| Crystal | Space group | System | Theory | Remark | Result |
|---|---|---|---|---|---|
| SiH₃SiH₂ on iPr-dad-precovered Ni/Si-terminated NiSi(111) (0.6 iPr-dad/nm²) | - | 1.54 nm² cell, iPr-dad: 1,4-diisopropyl-1,4-diazabutadiene | rev-vdW-DF2 | this method missed its lab check on clean surfaces; the clean surface's cell may differ in width | change in adsorption energy from the clean surface (positive if weaker) -0.06 eV |
| Si₀.₅Ge₀.₅(100)-(2×1):H with one H per dimer atom | - | surface Si atom (bonded to Si and 2 Ge, and to Si of the adsorbate; 0.1 Å below the adsorbate-free surface's top heavy atom) beside the adsorbed product of the step Si-H* + SiCl4 → Si-SiCl3* + HCl, surface coverage 0.82 nm⁻² | HSE06 ΔSCF on r2SCAN+rVV10 geometries | its lab check passed, but had no case like this; one random arrangement of the alloy; the product may have lower forms | core-level Si 2p3/2 binding energy (from the vacuum level of the adsorbate-free surface, calibrated to one measured line) 104.16 eV; core-level Si 2p3/2 binding-energy shift (relative to the substrate's own line) 0.16 eV |
| a-In–Ga–Zn–O with cation ratio In:Ga:Zn = 3:2:1 | - | In atom (bonded to 5 O and 1 H; to 6 O without the defect; 2.30 Å from the defect) at an O vacancy holding one H (charge +1; as H on metal; the missing O was bonded to 2 In and 1 Ga; nearest metals Ga at 1.8 Å, In at 2.2 Å, In at 2.3 Å, In at 3.6 Å and Ga at 3.7 Å) | HSE06 on r2SCAN geometries | such values missed their lab check, which had only other elements; a learned potential made the glass | quadrupole coupling C_Q of ¹¹⁵In 213 MHz |
| HfZrO4 | Pc | Ga on Hf's site next to N on O's site, polar orthorhombic phase, Hf and Zr in alternate (001) planes, charge -1, spin 1/2, on the O site with 2 Hf and 1 Zr at a mean 2.11 Å, about C1 symmetry, nucleus: O with 1 Hf at 2.00 Å, 1 Ga at 2.10 Å and 1 Zr at 2.11 Å, 2.7 Å from the atom with the most spin | r2SCAN on HSE06 geometries | this charge is never the stable one; in a test radical the isotropic part was over 25% off the all-electron value | isotropic ¹⁷O hyperfine coupling a -6.66 MHz; axial ¹⁷O hyperfine coupling b (A∥ = a + 2b) -4.24 MHz |
| abstraction reaction CrO₂Cl₂ + CH₃ → CrO₂Cl + CH₃Cl in the gas phase | - | - | PW6B95-D3(BJ)//ωB97X-D3(BJ) | the same calculation in ωB97M-V missed its lab check on transition metals' reaction enthalpies | reaction enthalpy at 298 K -81.2 kJ/mol |
| Sn substituting for In, with F added, near the a-HfO₂/a-In₂O₃ interface | - | 3.0 angstroms inside the In₂O₃ (amorphous) from interface 1 | HISS | one site in one model; involves a charge at which the stack's own anions bond to each other; the same calculation in HSE06 missed its lab check | transition level above valence band of amorphous In2O3 (+2/0) 1.68 eV |
| a-Ga-Zn-O (cation ratio Ga:Zn = 1:2) | - | Zn atom (bonded to 4 O and 1 H; to 4 O without the defect; 1.96 Å from the defect) at interstitial H (charge -1; as H on metal; nearest metals Zn at 1.6 Å, Zn at 2.0 Å, Zn at 2.7 Å, Zn at 2.9 Å and Zn at 3.0 Å) | DFT-r2SCAN | such values missed their lab check; a learned potential made the glass; usually not the lowest form at this charge; includes a lasting rearrangement of the glass | quadrupole coupling C_Q of ⁶⁷Zn 20.0 MHz; field-gradient asymmetry η 0.40 |
| missing O atom near the interface of an Al₂SiO₅ film on GaN(0001) | - | 3.0 Å into the amorphous Al2SiO5 from interface 1, the Ga face, (0001), of GaN against Al2SiO5, total charge 0, reaction: the O vacancy + H2 → 2 H on its cations | r2SCAN+rVV10 + transition-state theory with a kT/h prefactor | one path at one site in one model; may include a change elsewhere in the stack; not checked against measurements | log10 of the zero-point-corrected forward rate per second (at 125 °C) 2.4; log10 of the zero-point-corrected forward rate per second (at 400 °C) 6.9; log10 of the zero-point-corrected reverse rate per second (at 125 °C) -3.3; log10 of the zero-point-corrected reverse rate per second (at 400 °C) 3.6 |
| HF attack with H₃O⁺ on the Ge-Ge bond of Ge(GeH₃)₂(OH)-GeH₃ in aqueous solution (germanium cluster model) | - | 3 more waters included explicitly, 1 mol dm⁻³ etchant with its components already associated, proceeds associatively | r2SCAN-D4/SMD//B3LYP-D4 | this method missed its lab check | Gibbs energy of the reactant complex relative to the separated reactants (25 °C) 9.6 kJ/mol; Gibbs energy of the first intermediate relative to the separated reactants (adduct, 25 °C) 12.0 kJ/mol; Gibbs energy of the second transition state relative to the separated reactants (Ge-Ge breaks, 25 °C) 150.4 kJ/mol; Gibbs energy of the second intermediate relative to the separated reactants (with the bond broken and a new group on the center, 25 °C) 135.5 kJ/mol; Gibbs energy of the third transition state relative to the separated reactants (2 H transfers, 25 °C) 135.4 kJ/mol; Gibbs energy of the product complex relative to the separated reactants (25 °C) 5.6 kJ/mol |
| Ge dangling bond with mixed back-bonding (two Si, one Ge) near SiO₂-covered relaxed Si₀.₇₅Ge₀.₂₅(001) | - | 0.9 Å into the Si0.75Ge0.25 from interface 1, total charge +1, reaction: Ge-H → bare Ge + H in a nearby bond | HISS | one path at one site in one model; the same calculation in HSE06 missed its lab check | energy of the transition state relative to the neutral passivated site alone and a hole at the valence edge of Si0.75Ge0.25 2.48 eV |
| Si(111), with one H on each top Si atom, after 5.2 exchanges per nm² of H for Cl | - | one impact of a neutral 50 eV Ar atom, incident along the normal, on a line that passes 1.16 Å from Cl 2.0 Å above the top and 1.16 Å from Si 0.1 Å below the top, slab at 0 K, depths below the host's highest atom, negative above it | r2SCAN molecular dynamics | one trajectory, not a mean | gain in potential energy (at 23.3 fs) 9.29 eV; gain in potential energy (at 28.7 fs) 4.74 eV; gain in potential energy (at 77.5 fs) 26.03 eV; gain in potential energy (at 195.4 fs) 30.64 eV; gain in potential energy (at 332.3 fs) 28.04 eV; gain in potential energy (at 443.6 fs) 27.42 eV |
| subsurface O interstitial in Ti₅Si₃(0001) (Si/Ti termination) | - | least strongly bound atom of the O adlayer (10.4 nm⁻², 5 per cell), lowest-energy site at a depth of 2.15 to 4.3 Å, other adatoms remaining on the surface | RPBE on rescaled rev-vdW-DF2 geometries | the same calculation in rev-vdW-DF2 missed its lab check on pure metals; reference state: metastable, as a structure with one of the layer's atoms under the surface lies lower | energy relative to O on the surface -1.84 eV |
| perovskite-phase BaZrO₃ with 1 zinc substituted for zirconium and 1 oxygen vacancy for every 8 formula units | - | Cm symmetry, lowest in energy of the configurations tested, zero-stress cell, axes apc ≤ bpc ≤ cpc, single domain at constant strain and 0 K | DFT-PBEsol | the same calculation in r2SCAN+rVV10 missed its lab check; the cell is polar, so this may be a frozen ferroelectric's response | mean static permittivity 45.2; static permittivity along a 42.9; static permittivity along b 42.9; static permittivity along c 49.8 |
| amorphous InGaZnO4 (cooled at 3 K/ps) | - | O atom (neighbours Ga at 1.81 Å (which has 4 O), Ga at 1.82 Å (4 O), Zn at 2.01 Å (5 O)), defect-free, quenched sample 6, 1 eV broadening, energy scale calibrated to ZnO's measured peak | LAK with a full core hole on r2SCAN geometries | such values missed their lab check; a learned potential made the glass | onset of the O K-edge absorption (where the cross-section reaches 0.25 Mb) 532.52 eV; centroid of the O K-edge absorption (over 528 to 548 eV) 538.95 eV; peak energy of the O K-edge absorption (1st of 2 peaks) 535.4 eV; peak energy of the O K-edge absorption (2nd of 2 peaks) 543.5 eV |
| polar orthorhombic (Pca21) HfO₂ with Nd on 6.25% of the cation sites and compensating vacancies on 1.56% of the O sites | - | (111) film, -2% biaxial strain, Hf₃₀Nd₂O₆₃ SQS cell, homogeneous polarization switching via the tetragonal phase | HSE06 on r2SCAN+rVV10 geometries | 4f levels left out | calculated band gap (at the transition state) 5.2 eV |
| a-Ga-Zn-O (cation ratio Ga:Zn = 5:1) | - | Ga atom (neighbours O at 1.83, 1.94, 1.94, 1.95 and 2.07 Å; nearest metal Ga at 3.16 Å; 5.96 Å from the defect) at an O vacancy holding one H (charge 0; as H on metal; the missing O was bonded to 3 Ga; nearest metals Ga at 1.5 Å, Ga at 2.9 Å, Ga at 3.1 Å, Ga at 3.2 Å and Ga at 3.3 Å) | LAK on r2SCAN geometries | a learned potential made the glass; this form is never the stable one in HSE06 | net s spin on the atom (in its PAW sphere) 0.004 electrons; net p spin on the atom (in its PAW sphere) 0.004 electrons; net d spin on the atom (in its PAW sphere) 0.002 electrons |
| wurtzite AlN | P63mc | Zn on Al's site next to a vacancy of Al, net spin 3 μB at charge -1 and 2 μB at charge -2 | DFT-r2SCAN | the spin is unsure; the pair isn't bound at some charges; from an extrapolated curve; such barriers missed their lab check, and real ones can be far lower | classical capture barrier from the configuration-coordinate curves (hole capture at charge -2) 0.98 eV |
| AlH(CH₃)₂ adsorbate on Al/Ni-terminated NiAl(110) with a preadsorbed Me-amd density of 3.0 nm⁻² | - | 1.64 nm² cell, Me-amd: N,N'-dimethylacetamidinate | RPBE//rev-vdW-DF2 | a rough estimate, and no saddle | energy to press the molecule through the layer, relative to the gas 0.89 eV |
| Co(tmeda)Cl₂/AlI₃/H₂ thermal ALD of CoAl on Al/Co-terminated CoAl(110) | - | doses: 10 Pa for 2 s then 100 Pa for 10 s then 100 Pa for 10 s, with 5 s purges, tmeda: tetramethylethylenediamine | a mean-field microkinetic model on r2SCAN+rVV10//rev-vdW-DF2 (worse than guessing on published processes) | this model missed its lab check; the model has no sink for the precursor's carbon, so any that stays limits growth; the slab's lower magnetic state isn't used; self-limited growth, off the film's composition, with solid AlN favoured | net Al growth per cycle (300 °C) 0.0056 atoms/nm²; net Co growth per cycle (300 °C) 0.37 atoms/nm²; net Al growth per cycle (400 °C) 0.024 atoms/nm²; net Co growth per cycle (400 °C) 0.75 atoms/nm² |
| monoclinic hafnia | P2₁/c, monoclinic | (In_Hf + Liᵢ) complex, charge +1, spin 1/2, about C1 symmetry, nucleus: O with 3 Hf at 2.04 to 2.12 Å, 2.78 Å from the atom with the most spin | DFT-HSE06 | - | principal ¹⁷O hyperfine value (smallest in size) 0.99 MHz; principal ¹⁷O hyperfine value (middle in size) 1.26 MHz; principal ¹⁷O hyperfine value (largest in size) -14.0 MHz; core-polarization part of the isotropic ¹⁷O hyperfine coupling 4.23 MHz |
| gaseous WCl5(NHtBu) | - | name: (tert-butylamido)pentachlorotungsten | PBE0-D3(BJ)//ωB97X-D3(BJ) | not checked against measurements | vertical ionization energy 9.49 eV; vertical electron affinity 3.41 eV; adiabatic electron affinity 3.64 eV; anion vertical detachment energy 3.81 eV |
| the transition state of the gas-phase protolysis Rh(EtCp)(CO)2 + CH3SH → Rh(CH3S)(CO)2 + EtCpH | - | singlet path; EtCpH: 1-ethylcyclopentadiene | ωB97X-D3(BJ) | - | magnitude of the imaginary frequency 1035 cm-1; total Hirshfeld charge on the first reactant's atoms -0.01 e |
| gaseous GeMe | - | name: methylgermanium | binary-encounter-Bethe (BEB) theory on Hartree-Fock orbitals with an ωB97M-V threshold | this method missed its lab check | peak total electron-impact ionization cross section 7.52 Å² |
| silicon carbide | F4̄3m, cubic | aluminum on the silicon sublattice at the Si-core 30° Shockley partial dislocation, Burgers vector 1/6⟨112⟩, line along ⟨110⟩, glide plane (111), core structure: glide set, with its core atoms paired along the line, one defect per 12.3 Å of line | DFT-r2SCAN | - | distance from Al to its nearest atom (in the bulk, charge -1) 1.97 Å; Löwdin charge of Al (in the bulk, charge -1) 0.82 e |